## Li4Ag2BiSb (P-4m2)
MACE-MPA-0 (machine-learned potential) results
mixing energy relative to Li₂AgBi and Li₂AgSb in the F4̄3m structure: 2.228 meV atom⁻¹